First-principles data

compound & symmetry & system & theory & remark & result \\
\hline
SnSi2 & #12 & - & GGA-PBEsol & without LO-TO splitting & highest Γ-point phonon frequency 492 cm⁻¹ \\
Sr3Ba3P3ICl2 & #8 & (001)-plane biaxial strain: -3.6%, cell clamped out of plane & PET-OMat-S (machine-learned potential) & without LO-TO splitting & highest Γ-point phonon frequency 261 cm⁻¹ \\
Ga3AlZn4Sc2 & #21 & - & GGA-PBEsol & without LO-TO splitting & highest Γ-point phonon frequency 325 cm⁻¹ \\
Sr2ZnO3 & Imm2 & on the lattice of Sr2CdO3 & HLE17 & - & calculated band gap 2.71 eV \\
SnAg2MgSe4 & #111 & uniaxial strain ε = -3% along [001] & HSE06 & - & calculated band gap 0.97 eV \\
CuCl3 & C2/m & -1.2% uniaxial strain along [001] & MACE-MPA-0+D3(BJ) (machine-learned potential) & - & mean atomic volume 21.9 Å³/atom \\
Ga2Rb2SiGe & #187 & +3% biaxial strain parallel to (0001) & HSE06 & - & strain perpendicular to the (0001) plane -0.568 % \\
RhWTa2 & #225 & - & r²SCAN & - & mean atomic volume 16.3 Å³/atom \\